Relaxed structures from a DFT study of an N vacancy near the interface of Al2O3 on Al0.25Ga0.75N(0001)

They can include metastable forms and reference structures, such as a clean host or a free molecule. Learned potentials proposed many of the starting structures, and made any amorphous part.

A periodic cell (Al142Ga112H8N149O158, net moment 1 μB), relaxed in HSE06:
569
Lattice="11.037 11.47 0 -11.92 11.47 0 -0.3357 -0.4538 23.5157" pbc="T T T"
N -8.439 12.366 0.013
N 3.041 12.357 0.02
N 5.134 14.639 0.045
N -6.374 14.662 0.01
N 2.506 3.999 0.12
N -0.545 4.8 0.121
N -3.645 5.499 0.073
N 0.789 10.104 0.072
N 2.092 15.471 0.117
N -0.945 16.27 0.14
N 0.36 21.572 0.067
N 0.34 1.68 0.209
N 4.655 6.293 0.218
N 6.923 8.487 0.221
N -4.568 8.608 0.19
N -0.105 13.173 0.216
N 8.271 13.86 0.16
N -3.252 13.978 0.177
N 4.267 17.762 0.209
N 1.708 7.092 0.293
N -1.458 7.864 0.332
N -7.536 9.339 0.254
N 3.939 9.326 0.261
N 9.101 10.902 0.342
N -2.386 10.969 0.334
N 6.089 11.597 0.328
N -5.393 11.656 0.319
N 1.299 18.56 0.292
N -1.858 19.325 0.352
Al -6.756 12.95 0.72
Al 4.73 12.914 0.731
Ga -9.753 13.651 0.726
Ga 1.732 13.656 0.728
Ga 6.901 15.189 0.691
Ga -4.654 15.393 0.748
Ga -1.016 3.008 0.756
Ga 4.296 4.469 0.77
Ga 1.206 5.26 0.808
Ga -1.919 6.013 0.811
Ga -4.945 6.774 0.782
Ga -8.916 10.636 0.76
Ga 2.561 10.627 0.766
Ga -0.535 11.359 0.813
Ga -1.467 14.507 0.778
Ga 3.88 15.931 0.767
Ga 0.796 16.731 0.821
Ga -5.367 18.048 0.848
Ga -0.976 22.805 0.815
Al 3.463 7.578 0.86
Ga 0.336 8.366 0.86
Ga -2.827 9.125 0.9
Ga 8.658 9.061 0.921
Al 5.669 9.783 0.874
Al -5.82 9.855 0.862
Al 7.832 12.175 0.887
Al -3.661 12.254 0.886
Ga -2.373 17.469 0.859
Al 3.049 19.052 0.853
Ga -0.075 19.835 0.868
N -0.974 2.975 2.709
N 4.301 4.494 2.734
N -4.961 6.808 2.738
N 3.385 7.564 2.748
N -5.825 9.906 2.749
N -8.93 10.679 2.722
N 2.544 10.671 2.727
N -6.756 12.882 2.67
N 4.725 12.862 2.675
N -9.778 13.644 2.702
N 1.708 13.644 2.704
N -1.408 14.451 2.727
N -4.526 15.215 2.741
N 6.95 15.2 2.69
N 3.874 15.963 2.728
N 2.958 19.039 2.74
N 1.227 5.308 2.762
N -1.877 6.023 2.766
N 6.515 6.8 2.799
N 0.38 8.315 2.8
N -2.764 9.106 2.816
N 8.721 9.09 2.836
N 5.655 9.883 2.757
N -0.538 11.38 2.756
N 10.941 11.374 2.758
N -3.687 12.175 2.764
N 7.792 12.153 2.766
N 0.806 16.778 2.772
N -2.285 17.499 2.835
N -0.042 19.789 2.808
Ga 2.537 3.981 3.347
Ga -7.614 9.376 3.348
Al 6.054 11.649 3.339
Al -5.425 11.669 3.337
Al -8.482 12.412 3.335
Al 2.996 12.403 3.338
Ga -6.291 14.677 3.335
Ga 5.193 14.663 3.32
Ga 0.356 1.702 3.356
Ga -0.541 4.753 3.381
Ga -3.655 5.508 3.357
Ga 4.739 6.285 3.369
Al 1.669 7.05 3.38
Ga -1.423 7.817 3.383
Ga -4.534 8.589 3.404
Ga 6.949 8.579 3.424
Ga 3.861 9.367 3.355
Ga 0.8 10.123 3.401
Ga -2.326 10.905 3.392
Ga 9.156 10.891 3.398
Ga -0.081 13.175 3.36
Ga 8.284 13.947 3.354
Ga -3.19 13.962 3.369
Ga 2.111 15.448 3.35
Ga -0.959 16.224 3.406
Ga -4.077 16.988 3.401
Ga 4.309 17.757 3.353
Al 1.243 18.522 3.384
Ga -1.842 19.291 3.409
Ga 0.367 21.597 3.404
N 6.076 11.65 5.242
N -5.402 11.656 5.24
N 0.308 1.727 5.314
N -2.7 2.479 5.315
N 2.536 3.981 5.301
N -0.558 4.711 5.342
N -3.672 5.547 5.312
N -6.685 6.317 5.311
N 4.785 6.317 5.327
N 1.657 7.039 5.279
N -1.45 7.843 5.335
N -7.64 9.393 5.3
N 3.835 9.39 5.306
N -10.653 10.135 5.349
N 0.821 10.131 5.347
N -2.311 10.845 5.346
N -8.518 12.374 5.255
N 2.961 12.369 5.257
N -0.129 13.195 5.318
N -3.136 13.951 5.329
N -6.282 14.69 5.293
N 5.202 14.685 5.279
N 2.105 15.448 5.303
N -4.105 17.021 5.35
N 1.226 18.51 5.283
N -4.494 8.568 5.356
N 6.987 8.569 5.376
N 9.17 10.845 5.352
N -0.984 16.178 5.365
N -1.881 19.322 5.359
Ga 2.091 2.197 5.944
Al -0.98 2.962 5.946
Ga -4.066 3.736 5.916
Ga 4.311 4.51 5.897
Ga -1.879 6.031 5.921
Al -4.95 6.81 5.909
Al 6.525 6.812 5.919
Ga -8.047 7.587 5.915
Ga 3.421 7.586 5.921
Ga 0.341 8.332 5.937
Al -2.748 9.092 5.93
Al 8.733 9.093 5.943
Ga -5.848 9.876 5.911
Ga 5.628 9.872 5.919
Al -8.928 10.639 5.923
Al 2.547 10.635 5.926
Ga -3.637 12.156 5.926
Ga 7.84 12.154 5.925
Ga -6.748 12.904 5.902
Ga 4.732 12.901 5.9
Ga 1.655 13.664 5.946
Ga -4.507 15.208 5.926
Ga 3.881 15.979 5.891
Ga -2.308 17.503 5.931
Ga -0.089 19.806 5.944
Ga -0.092 -0.076 5.963
Ga 1.216 5.257 5.951
Ga -0.535 11.393 5.962
Al -1.413 14.43 5.955
Ga 0.788 16.727 5.958
N 4.265 4.499 7.838
N -4.944 6.81 7.798
N 6.529 6.813 7.807
N -2.726 9.103 7.827
N 8.752 9.105 7.838
N -8.911 10.611 7.824
N 2.565 10.611 7.827
N 3.832 15.968 7.832
N -0.058 -0.047 7.922
N 2.056 2.231 7.923
N -0.982 2.909 7.858
N -4.041 3.704 7.87
N 1.248 5.229 7.928
N -1.862 6.016 7.864
N -8.041 7.626 7.869
N 3.428 7.627 7.874
N 0.346 8.319 7.887
N -5.892 9.88 7.86
N 5.583 9.882 7.867
N -0.5 11.421 7.921
N -3.636 12.178 7.886
N 7.842 12.18 7.886
N -6.761 12.918 7.854
N 4.719 12.919 7.853
N 1.619 13.7 7.924
N -1.417 14.377 7.865
N -4.484 15.173 7.878
N 0.816 16.7 7.933
N -2.297 17.487 7.873
N -0.088 19.791 7.892
Ga -6.718 6.301 8.413
Ga 4.755 6.303 8.415
Ga -4.517 8.621 8.436
Ga 6.959 8.624 8.441
Ga -6.296 14.709 8.436
Ga 5.187 14.707 8.439
Al 0.328 1.693 8.54
Al -2.731 2.453 8.459
Al 2.568 3.973 8.479
Ga -0.574 4.722 8.504
Ga -3.638 5.525 8.467
Ga 1.676 7.056 8.508
Ga -1.423 7.797 8.504
Al -7.62 9.382 8.466
Al 3.855 9.383 8.47
Ga -10.668 10.101 8.535
Ga 0.808 10.097 8.535
Ga -2.284 10.889 8.5
Ga 9.195 10.893 8.501
Ga -5.418 11.665 8.498
Ga 6.059 11.666 8.503
Ga -8.526 12.395 8.504
Ga 2.956 12.394 8.509
Al -0.108 13.16 8.542
Al -3.169 13.922 8.456
Al 2.136 15.441 8.478
Ga -1.008 16.192 8.504
Ga -4.078 16.999 8.463
Ga 1.243 18.528 8.507
Ga -1.859 19.27 8.505
N -2.702 2.475 10.343
N -6.706 6.279 10.334
N 4.768 6.281 10.335
N -3.139 13.944 10.337
N 2.65 3.981 10.391
N -3.666 5.538 10.417
N -4.538 8.699 10.371
N 6.938 8.703 10.376
N -7.622 9.416 10.363
N 3.855 9.417 10.367
N -2.262 10.885 10.449
N 9.216 10.889 10.448
N -6.319 14.742 10.371
N 5.165 14.74 10.377
N 2.217 15.449 10.387
N -4.108 17.012 10.412
N 0.302 1.685 10.492
N -0.603 4.701 10.477
N 1.693 7.029 10.483
N -1.417 7.761 10.452
N -10.627 10.047 10.501
N 0.852 10.044 10.502
N -5.455 11.677 10.461
N 6.023 11.679 10.466
N -8.554 12.363 10.473
N 2.93 12.362 10.48
N -0.132 13.151 10.492
N -1.039 16.172 10.475
N 1.258 18.502 10.48
N -1.855 19.235 10.451
Ga -4.073 3.718 10.92
Ga 1.233 5.2 10.892
Ga -4.515 15.19 10.9
Ga 0.8 16.672 10.88
Al -1.021 2.935 11.042
Al 4.382 4.563 10.98
Ga -4.972 6.868 10.956
Ga 6.504 6.87 10.954
Ga -7.978 7.599 10.968
Ga 3.495 7.6 10.968
Ga -2.73 9.108 10.999
Ga 8.749 9.112 10.994
Al -5.882 9.908 10.983
Al 5.594 9.912 10.989
Ga -3.635 12.165 11.048
Ga -6.796 12.982 11.011
Ga 4.685 12.984 11.028
Al -1.456 14.403 11.031
Al 3.945 16.031 10.985
Ga 2.082 2.23 11.057
Ga 0.34 8.256 11.144
Al -8.924 10.603 11.104
Al 2.554 10.602 11.109
Ga 7.843 12.163 11.057
Ga 1.648 13.7 11.062
Ga -0.097 19.728 11.139
Ga -1.94 6.012 11.171
Ga -11.978 11.289 11.181
Ga -0.498 11.286 11.182
Ga -2.378 17.484 11.159
H -3.592 12.209 12.589
H 7.885 12.197 12.597
O 1.155 4.984 12.723
O -4.87 7.345 12.722
O 6.601 7.351 12.72
O -6.141 9.901 12.724
O 5.329 9.915 12.73
O -4.588 14.827 12.727
O -7.183 16.231 12.748
O 0.739 16.458 12.709
O -7.591 7.476 12.77
O 3.88 7.486 12.771
O -2.405 8.956 12.822
O -7.185 13.476 12.827
O 6.895 14.834 12.754
O 4.3 16.224 12.752
O -2.846 20.435 12.816
O -1.073 2.975 12.87
O -8.884 10.786 12.9
O 2.59 10.784 12.907
O 4.302 13.483 12.851
O -1.505 14.438 12.855
O 1.868 2.414 12.982
O -2.47 6.11 13.008
O 0.237 7.87 13.047
O -0.24 10.719 12.989
O 1.443 13.894 12.983
O -2.912 17.59 12.992
O -0.196 19.342 13.041
O -0.68 22.197 12.988
Al -3.758 19.121 13.544
Al -3.314 7.643 13.556
Al -6.234 14.837 13.598
Al 5.252 14.846 13.631
Al 0.512 3.555 13.668
Al -6.146 8.288 13.69
Al 5.324 8.301 13.689
Al -3.163 14.298 13.716
Al 0.079 15.033 13.651
Al -2.72 2.845 13.751
Al 3.999 6.046 13.79
Al 0.836 6.367 13.784
Al -7.312 10.723 13.825
Al 4.163 10.744 13.84
Al 3.563 17.506 13.792
Al 0.412 17.839 13.771
Al -0.899 9.186 13.944
Al -1.34 20.66 13.938
Al -8.598 13.603 13.959
Al 2.887 13.625 13.984
Al -10.339 11.15 14.187
Al 1.146 11.14 14.184
O -0.365 5.356 14.603
O 2.414 6.169 14.645
O -3.218 12.742 14.62
O 8.254 12.748 14.631
O -0.792 16.807 14.566
O 1.98 17.638 14.643
O 6.973 8.566 14.743
Al -2.145 5.703 14.798
O -4.504 8.556 14.752
O -6.375 11.859 14.807
O 5.115 11.867 14.828
O -7.787 14.969 14.815
O 3.714 14.99 14.848
Al -2.572 17.171 14.766
O -6.366 6.775 14.912
O 5.108 6.784 14.91
O -7.227 9.298 14.862
O 4.248 9.309 14.868
O -1.882 7.599 14.992
O -8.818 12.143 14.988
O 2.675 12.144 14.991
O -5.228 14.356 15.045
O -2.906 15.426 14.998
O -2.306 19.076 14.965
O 0.446 0.796 15.073
O -2.453 3.953 15.052
O 0.751 9.64 15.127
O -1.992 10.19 15.113
O 9.485 10.194 15.111
O 0.015 12.262 15.059
O 6.254 14.376 15.093
O 0.314 21.114 15.117
Al -1.737 11.91 15.249
Al 9.732 11.915 15.264
O 0.84 3.35 15.404
Al -4.87 12.541 15.42
Al 6.612 12.553 15.448
O 0.421 14.812 15.385
O -3.953 5.848 15.538
O -4.389 17.325 15.521
Al -3.461 9.536 15.835
Al 8.012 9.546 15.827
Al -4.962 7.236 16.008
Al 6.519 7.242 15.995
Al -4.422 15.595 16.116
Al -3.973 4.135 16.186
Al -0.121 4.742 16.334
Al -7.402 12.213 16.345
Al -0.525 16.199 16.296
Al 2.355 6.348 16.415
O -4.207 11.001 16.397
O 7.281 11.005 16.412
Al 4.084 12.217 16.363
Al 1.931 17.818 16.413
Al 0.123 13.39 16.549
Al -7.617 15.307 16.541
Al 0.548 1.931 16.562
Al -7.442 9.024 16.551
Al 4.035 9.026 16.556
Al 3.916 15.321 16.59
O -8.958 8.099 16.727
O 2.52 8.097 16.735
O -2.147 17.165 16.749
O -1.166 1.283 16.786
O -1.732 5.687 16.823
Al 0.988 9.102 16.777
O -1.591 12.739 16.772
O 0.312 17.607 16.845
Al 0.557 20.579 16.766
O 0.74 6.146 16.871
Al -1.833 7.469 16.918
Al -2.26 18.953 16.869
O -3.49 8.173 16.981
O -5.766 12.8 17.02
O -3.92 19.642 16.958
O 5.719 12.79 17.052
O -8.111 13.72 17.132
O 3.38 13.727 17.139
O -6.021 15.858 17.13
O -6.166 7.942 17.223
O 5.323 7.95 17.223
O 5.491 15.88 17.237
O 3.255 5.096 17.274
O -0.676 8.781 17.31
O -7.526 10.654 17.293
O 3.958 10.653 17.308
O 2.83 16.576 17.288
O -1.107 20.253 17.287
O -0.64 14.877 17.531
O -0.207 3.411 17.56
O -3.416 15.162 17.595
O -2.987 3.698 17.673
Al 6.727 11.731 17.941
Al -4.757 11.75 17.917
Al -2.305 13.844 17.924
Al -1.869 2.378 17.961
O -10.414 12.801 18.009
O 1.072 12.793 17.999
O -9.919 9.802 18.36
O 1.557 9.799 18.37
Al -2.794 16.715 18.425
Al -2.404 5.242 18.563
O -3.433 12.575 18.629
O 8.048 12.56 18.655
Al -8.68 13.698 18.808
Al 2.817 13.702 18.817
O -2.2 18.57 18.811
O -1.761 7.109 18.863
Al -6.419 7.585 18.946
Al 5.069 7.587 18.944
Al -6.091 16.011 18.903
Al -1.202 9.228 18.982
Al -1.643 20.681 18.959
O -5.582 10.71 19.083
O 5.908 10.674 19.102
Al -10.406 11.38 19.104
Al 1.077 11.385 19.107
Al 5.44 16.015 19.057
O 2.095 3.595 19.215
Al 2.924 5.215 19.249
O -2.802 10.03 19.231
O 8.677 9.997 19.237
Al -7.403 10.566 19.211
Al 4.081 10.563 19.223
O -0.643 10.942 19.199
O 1.651 15.061 19.22
Al 2.478 16.689 19.244
O -1.085 22.393 19.179
Al 0.266 3.367 19.344
O 4.65 5.915 19.256
O -7.748 8.729 19.262
O 3.737 8.724 19.27
Al -0.183 14.851 19.328
O 4.2 17.391 19.303
O 1.23 18.029 19.348
O 1.678 6.558 19.375
O -1.296 16.323 19.437
O -4.431 16.621 19.362
O -0.931 2.061 19.495
O -0.846 4.842 19.506
Al 1.934 8.364 19.537
O -8.528 11.991 19.465
O 2.954 11.991 19.474
O -1.386 13.554 19.474
O -7.141 14.699 19.522
O 4.332 14.667 19.534
Al 1.49 19.832 19.524
O -3.958 5.118 19.58
Al -2.091 11.882 19.578
Al 9.396 11.856 19.581
Al -0.199 6.575 19.702
Al -4.38 9.613 19.732
Al -0.644 18.04 19.673
O -5 8.025 19.815
O 6.5 7.971 19.828
Al 7.106 9.569 19.752
O -0.342 19.89 19.944
O 0.103 8.431 19.964
O -10.346 11.117 21.015
O 1.136 11.126 21.023
Al -4.318 16.543 21.124
O 0.541 3.546 21.221
O 3.09 5.015 21.169
O -7.51 10.527 21.187
O 3.972 10.525 21.195
O -5.217 13.51 21.176
O 6.257 13.466 21.223
O 0.075 15.028 21.213
O 2.591 16.512 21.173
O -9.447 8.581 21.343
O -2.666 12.036 21.305
O 8.824 11.973 21.302
O 2.034 8.591 21.353
O -8.527 13.673 21.406
O 2.945 13.673 21.427
Al -6.703 14.35 21.426
Al 4.77 14.323 21.423
O 5.337 16.146 21.426
O -1.131 17.746 21.437
O -2.56 3.76 21.484
Al -3.902 5.045 21.52
O -0.69 6.293 21.463
O 7.232 9.614 21.526
O -4.258 9.685 21.502
Al -8.748 11.846 21.547
O -3.047 15.319 21.478
O -6.044 16.204 21.473
O -3.481 6.847 21.611
O -6.671 7.558 21.602
O 4.806 7.552 21.602
O -1.475 9.215 21.634
Al 0.461 9.526 21.64
Al 2.732 11.845 21.554
O -3.923 18.215 21.643
O -1.912 20.634 21.637
Al 0.02 20.981 21.635
Al -0.904 4.468 21.719
Al 1.778 15.031 21.746
Al 2.235 3.555 21.754
Al 6.605 7.94 21.802
Al -4.871 8 21.761
Al -3.637 13.55 21.806
Al 7.871 13.499 21.781
Al -1.344 15.953 21.771
Al 4.478 5.813 21.893
Al -7.825 8.921 21.903
Al 3.656 8.919 21.913
Al 4.015 17.281 21.857
Al -1.872 7.472 22.02
Al -2.753 10.42 22.031
Al 8.736 10.367 22.041
Al -2.302 18.898 22.053
H -0.001 1.203 22.705
H -0.453 12.702 22.713
H 1.35 6.666 22.791
H 5.778 11.128 22.82
H -5.7 11.173 22.812
H 0.933 18.128 22.789
